- ScAlGaN₃ (scandium aluminum gallium nitride) (No. 15), (010) surface, 4.6-Å-thick slab: DFT-r2SCAN E_vac − E_VBM 4.21 eV
- SrCu2N2 (P2/m), (110) surface, 5.0 Å film: DFT-r2SCAN work function Φ 2.54 eV
- Ga3Al2P4As (Cm): HSE06@PBE computed Eg 2.13 eV
- GeSi₅ (No. 164): RPBE computed widest gap in the density of states around EF 0.408 eV, computed E_LUMO − E_HOMO 0.408 eV
- intermetallic AuCu₂Bi₃ (No. 164), lithium on the copper site (LiCu) (next to 2 Au and 6 Bi), doped with 25% lithium: DFT-PBE DOS near EF (about ±0.4 eV) 0.462 states/eV per atom
- intermetallic TiCoCu₂ (No. 47): DFT-PBE unit cell dimension a 2.592 Å, b lattice parameter 3.940 Å, cell parameter along the c axis 4.898 Å, D_calc 7.762 g/cc, mean NN distance 2.403 Å, minimum distance between any two atoms 2.357 Å
- TiSn₃S₄Te₄ (No. 12): DFT-r2SCAN formation energy from the elements -0.49 eV atom⁻¹
- La₄Y₂O₉ (lanthanum yttrium oxide) (No. 12), (100) surface, 13.5-Å-thick slab: DFT-r2SCAN (remark: doubtful: it includes the strain energy of another functional's geometry) specific surface energy 1.49 J/m2
- In₂SeS (No. 6), nanosheet, 2-layer: PBE+D3 (remark: doubtful) harmonic average of the effective mass of holes over crystal directions 3.157 m_0
- In₂Ga₃PAs₄ (No. 119), (100) surface, 6.1-Å-thick slab: PBE+D3(BJ) E_vac − E_VBM 4.92 eV
- Zr3Si3N8 (R3): PET-OMAD-S (machine-learned potential) cell volume per atom 11.6 A^3/atom
- BiSbTe₃ (No. 2), neutral bismuth antisite on the antimony site (BiSb), relative to the pure elements, supercell of 30 atoms: PBEsol+D3(BJ) (remark: doubtful: it includes the strain energy of another functional's geometry) ΔEf -0.30 eV
- rhombohedral InSe, neutral selenium vacancy defect (VSe) (site 2 of 2), In-rich environment, 28 atoms per supercell: r2SCAN+rVV10 (remark: doubtful: it includes the strain energy of another functional's geometry) ΔEf 1.27 eV
- chalcopyrite MgSiP₂, (110) surface, 8.1-Å-thick slab: DFT-r2SCAN conduction band minimum below the vacuum level 4.23 eV
- CdIn3 (P63/mmc): DFT-PBEsol (remark: doubtful) DOS(EF) 0.429 states/eV per atom
- RbO₃Cl (No. 160), (112̄0) surface, 12.1-Å-thick slab: HSE06@PBE computed Eg 6.62 eV